DFT results

r2SCAN+rVV10 predicts that Y(OH)Se·H<sub>2</sub>O [No. 28] has an average volume per atom of 11.7 Å³/atom.
r2SCAN meta-GGA gives Al<sub>3</sub>Fe<sub>5</sub>O<sub>12</sub> [No. 7] an average volume per atom of 10.0 Å³/atom.
r2SCAN+U predicts that Rb4ScCr2F12 [Imma] has an average volume per atom of 16.1 Å³/atom.
r2SCAN meta-GGA predicts that TiCrSbO<sub>6</sub> [No. 102] has an average volume per atom of 10.7 Å³/atom.
r2SCAN meta-GGA gives ZrHg<sub>2</sub>OF<sub>6</sub> [No. 227] an average volume per atom of 13.6 Å³/atom.
r2SCAN+rVV10 gives Cu2MoSe4 [I-42m] an average volume per atom of 23.2 Å³/atom.
r2SCAN meta-GGA gives WSr<sub>3</sub>O<sub>6</sub> [No. 148] an average volume per atom of 16.0 Å³/atom.
r2SCAN+rVV10 gives GeC<sub>4</sub>F<sub>4</sub> [No. 18] an average volume per atom of 11.0 Å³/atom.
r2SCAN+rVV10 predicts that BeZnF<sub>4</sub> [No. 82] has an average volume per atom of 14.2 Å³/atom.
HSE06 hybrid DFT predicts that CoAlO(AsO4) [C2/c] has an average volume per atom of 10.9 Å³/atom.
GGA-PBE gives ScLi<sub>2</sub> [No. 191] an average volume per atom of 21.3 Å³/atom.
GGA-PBE gives Zr<sub>2</sub>CsF<sub>9</sub> [No. 150] an average volume per atom of 22.7 Å³/atom.
r2SCAN+rVV10 predicts that Ca<sub>2</sub>C<sub>3</sub> [No. 12] has an average volume per atom of 14.4 Å³/atom.
r2SCAN+U gives FeNa<sub>4</sub>O<sub>2</sub>F<sub>3</sub> [No. 166] an average volume per atom of 11.3 Å³/atom.
r2SCAN meta-GGA predicts that K2CoPd2S4 [Fmmm] has an average volume per atom of 22.9 Å³/atom.
r2SCAN meta-GGA gives In<sub>3</sub>Pt<sub>2</sub>Sr [No. 191] an average volume per atom of 22.6 Å³/atom.
GGA-PBE gives Ca2CrWO6 [P21/c] an average volume per atom of 11.5 Å³/atom.
r2SCAN+rVV10 gives GeSbI<sub>2</sub> [No. 164] an average volume per atom of 35.4 Å³/atom.
r2SCAN meta-GGA predicts that ZnNi<sub>9</sub>Ta<sub>2</sub> [No. 139] has an average volume per atom of 11.6 Å³/atom.
r2SCAN meta-GGA predicts that NaCaV2O6 [C2/m] has an average volume per atom of 13.4 Å³/atom.
r2SCAN+rVV10 predicts that Ni<sub>3</sub>Rb<sub>2</sub>Se<sub>4</sub> [No. 69] has an average volume per atom of 24.0 Å³/atom.
r2SCAN meta-GGA gives Sr3Au2Zn2As4 [P-3m1] an average volume per atom of 24.0 Å³/atom.
r2SCAN+U predicts that KZnCrF6 [R-3m] has an average volume per atom of 13.7 Å³/atom.
r2SCAN meta-GGA predicts that half-Heusler PbNiZr has an average volume per atom of 19.8 Å³/atom.